{"formula": "Ca4SbTe2Cl", "sg": "I4/mmm", "xc": "hybrid DFT (HSE06)", "remark": "doubtful", "electron effective mass [mₑ]": 0.37}
{"formula": "Pb2S5SeZr", "sg": "No. 156", "xc": "r²SCAN+rVV10", "remark": "doubtful: the gap is so narrow that the bands may be inverted", "electron effective mass [mₑ]": 0.49}
{"formula": "Na8S3Se", "sg": "No. 221", "xc": "optB88-vdW", "electron effective mass [mₑ]": 0.28}
{"formula": "AuO4Sb", "sg": "No. 82", "xc": "DFT (PBEsol)", "electron effective mass [mₑ]": 0.49}
{"formula": "Ga4AlInAs2Sb4", "sg": "C2", "xc": "HISS", "electron effective mass [mₑ]": 0.07}
{"formula": "NaCu3TiS4", "sg": "P-43m", "xc": "TASK", "electron effective mass [mₑ]": 1.83}
{"formula": "CsO8S2Sc", "sg": "No. 164", "xc": "r²SCAN+D3(BJ)-ATM", "remark": "doubtful", "electron effective mass [mₑ]": 1.32}
{"formula": "O6PbSc2Ti", "sg": "No. 146", "xc": "DFT (r2SCAN)", "electron effective mass [mₑ]": 3.18}
{"formula": "Cd2Zn2S3Se", "sg": "Pmm2", "xc": "WC", "electron effective mass [mₑ]": 0.11}
{"formula": "ClH2I3Lu2", "sg": "No. 156", "xc": "DFT (LDA)", "electron effective mass [mₑ]": 0.67}
{"formula": "KRhO2", "sg": "Fd-3m", "xc": "TPSS", "remark": "doubtful", "electron effective mass [mₑ]": 1.65}
{"formula": "CoH6La", "sg": "No. 166", "xc": "DFT (PBEsol)", "electron effective mass [mₑ]": 0.70}
{"formula": "Cd3HgMgTe5", "sg": "No. 160", "xc": "DFT (PBEsol)", "electron effective mass [mₑ]": 0.04}
{"formula": "Ag2Lu2O5Se2Sr3", "sg": "No. 139", "xc": "DFT (LDA)", "electron effective mass [mₑ]": 0.24}
{"formula": "InLaRb2S4", "sg": "No. 10", "xc": "optPBE-vdW", "electron effective mass [mₑ]": 0.25}
{"formula": "Au2In2Se3Te", "sg": "No. 5", "xc": "DFT (r2SCAN)", "electron effective mass [mₑ]": 0.28}
{"formula": "AlN4Sc2Y", "sg": "No. 47", "xc": "mBJ", "electron effective mass [mₑ]": 0.38}
{"formula": "tripotassium vanadate", "sg": "No. 44", "xc": "DFT (LDA)", "electron effective mass [mₑ]": 0.68}
{"formula": "NaRbSe2Zn", "sg": "No. 119", "xc": "mBEEF", "electron effective mass [mₑ]": 0.24}
{"formula": "K2GaH5", "sg": "P4/mmm", "xc": "hybrid DFT (HSE06)", "electron effective mass [mₑ]": 0.41}
{"formula": "ScGa2AlN4", "sg": "P3m1", "xc": "DFT (r2SCAN)", "electron effective mass [mₑ]": 0.25}
{"formula": "GeHf3Mg2O10", "sg": "No. 8", "xc": "DFT (PBEsol)", "electron effective mass [mₑ]": 0.62}
{"formula": "RbNaMg2Bi2", "sg": "P4mm", "xc": "DFT (PBEsol)", "remark": "doubtful: the gap is so narrow that the bands may be inverted", "electron effective mass [mₑ]": 0.04}
{"formula": "AlCs2ScTe4", "sg": "No. 5", "xc": "DFT (LDA)", "remark": "doubtful", "electron effective mass [mₑ]": 1.37}
{"formula": "In2BP3", "sg": "I-4m2", "xc": "mBJ", "remark": "doubtful", "electron effective mass [mₑ]": 0.31}
{"formula": "Cs2KMoBr4F2", "sg": "I4/mmm", "xc": "DFT (PBEsol)", "electron effective mass [mₑ]": 1.77}
{"formula": "GaI6In", "sg": "No. 5", "xc": "rVV10", "electron effective mass [mₑ]": 0.78}
{"formula": "SeTe3Zn4", "sg": "No. 156", "xc": "revTPSS", "electron effective mass [mₑ]": 0.12}
{"formula": "Cs3H4K", "sg": "No. 65", "xc": "OFR2", "electron effective mass [mₑ]": 0.50}
{"formula": "Rh4S3OCl4", "sg": "P3m1", "xc": "DFT (LDA)", "electron effective mass [mₑ]": 1.21}
{"formula": "Al2Ga2In3P7", "sg": "No. 160", "xc": "MS-PBEl", "electron effective mass [mₑ]": 0.21}
{"formula": "CaN4SrTi2", "sg": "No. 99", "xc": "DFT (r2SCAN)", "remark": "doubtful", "electron effective mass [mₑ]": 0.31}